Ga2GeS in I-42d, #122, (110) face, 4.0 Å thick layer | PBEsol+D3 (remark: doubtful: it includes the strain energy of another functional's geometry) | surface formation energy 0.67 J/m2
Ta5W in P4/mmm, #123, (110) face, 4.6 Å thick layer | EAM (force field) | surface formation energy 2.02 J/m2
Sm-type Li, (0001) face, 5.0 Å thick layer | r2SCAN | surface formation energy 0.53 J/m2
AuBi, (001) surface slab, ≈12 Å thick, Au → Ag substitution at the outermost Au sites | PBEsol | density of states N(E) averaged over approximately EF ± 0.2 eV 0.457 states/eV per atom
HfZrTa2Si2, (100) surface slab, ≈8 Å thick, Ta → Mo substitution at the outermost Ta sites | r2SCAN | density of states N(E) averaged over approximately EF ± 0.2 eV 0.644 states/eV per atom | spin polarisation near the Fermi level -0.54 % | maximum site-projected spin moment 0.276 Bohr magnetons
NbMoWCrN2 in P4mm | HSE06 | theoretical energy gap 0.00 eV
Na3MoCl6 in P-31c, #163, vanadium incorporated on the Mo sublattice, substitution level 1/4 | HSE06 | theoretical electronic gap between occupied and empty levels 2.009 eV | total spin moment per cell 11 Bohr magnetons | maximum site-projected spin moment 2.553 Bohr magnetons
C11b HfPd2 | LDA | theoretical energy gap 0.00 eV
Fe4CoNi3B4 in Amm2, #38, neutral H in an interstitial position, 36-atom supercell, referenced to the pure elements | PET-OMat-S (machine-learned potential) | defect formation enthalpy ΔHf 0.45 eV
MgLa2Co2 in C2/m, #12 | TM (remark: doubtful: it includes the strain energy of another functional's geometry) | formation energy 0.05 eV/atom
LaZrTaN3 in P21/m, #11 | r2SCAN | a-axis length 5.803 Å | lattice parameter b 3.317 Å | length of lattice vector c 8.569 Å
CaMgTi4O8 in Amm2, #38 | r2SCAN | incompressibility 202 GPa
ZrAuIn in P63/mmc, #194 | SevenNet-0 (machine-learned potential) | formation energy -0.42 eV/atom
LaCuIrGe2 in I-4m2, #119, (100) face, 6.3 Å thick layer | rev-vdW-DF2 | E_vac − EF 3.75 eV
AgIn3Sb2Te2 in P-4m2, #115 | N12 | formation energy -0.13 eV/atom
Hf3Ta2C5 in C2/m, #12, neutral Hf-on-Ta antisite defect, 30-atom supercell, referenced to the pure elements | LDA (remark: doubtful: it includes the strain energy of another functional's geometry) | defect formation enthalpy ΔHf -0.80 eV
TiO in P-62m, Sr substituting for Ti (6-fold site), 1 in 18 | BEEF-vdW | density of states N(E) averaged over approximately EF ± 0.4 eV 0.232 states/eV per atom
ZrTi3Ge2 in Fmm2 | r2SCAN | mean Ti–neighbor distance (15 nearest neighbors) 3.085 Å
Ti5C4O in Immm, #71, (001) face, 7.6 Å thick layer | PBEsol | surface formation energy 3.71 J/m2
FeNiGa2 in P4/mmm, #123, Ru incorporated on the Fe sublattice, substitution level 1/8 | r2SCAN (remark: doubtful: the cells may be in different spin or electronic states, so their differences needn't come from the stated change) | substitutional energy -2.34 eV
IrNiRu2Cu2 in C2/m, #12 | PBEsol | cell volume per atom 12.5 Å³ per atom
ScOCl, Te substituting for Cl in a sheet, 1 in 8 | PBEsol | total spin moment per cell 1 Bohr magnetons | maximum site-projected spin moment 0.575 Bohr magnetons
Ti2AlN in P63/mmc, As substituting for Al, 1 in 8 | r2SCAN+SOC | density of states N(E) averaged over approximately EF ± 0.4 eV 0.417 states/eV per atom
FeCoPd2Mn2Ni2 in P2/m | r2SCAN (remark: doubtful: it includes the strain energy of another functional's geometry) | alloy formation enthalpy from the R-3m parent compounds CoPdMnNi and FePdMnNi -33.37 meV/atom
Cu3Al in P3m1, Ga substituting for Al (site 1 of 2), 25% Ga | r2SCAN+SOC (remark: doubtful: the k-mesh, or the interpolation on it, may be too coarse) | density of states N(E) averaged over approximately EF ± 0.4 eV 0.288 states/eV per atom
In3GaSe4 in P1, #1, neutral vacancy on the Se sublattice (site 2 of 8), 32-atom supercell, referenced to the pure elements | HSE06+D3(BJ) (remark: doubtful: it includes the strain energy of another functional's geometry) | defect formation enthalpy ΔHf 2.77 eV
BaSr3Bi2S in I4mm, #107 | AM05 (remark: doubtful: the cell and its end members may not have kept one structure) | alloy formation enthalpy from the I4/mmm parent compounds Sr4Bi2S and Ba4Bi2S -40.73 meV/atom
BaMg3 in P63/mmc, #194 | PET-MAD-S 1.6 (machine-learned potential) | formation energy -0.02 eV/atom
YNi2Al3 in P6/mmm, #191, neutral vacancy on the Y sublattice (6-fold site), 36-atom supercell, referenced to the pure elements | PBEsol | defect formation enthalpy ΔHf 3.77 eV
Sc3Co2RhPt6 in C2/m, #12 | MACE-MPA-0 (machine-learned potential) | incompressibility 188 GPa
Hf4ZrSTe9 in Cm, #8, 2D sheet, 1L nanosheet | rVV10 | density of states N(E) averaged over approximately EF ± 0.2 eV 0.221 states/eV per atom
RbNaPb2As2 in P3m1, #156, (11-20) face, 8.5 Å thick layer | AM05 | VBM depth below vacuum 2.96 eV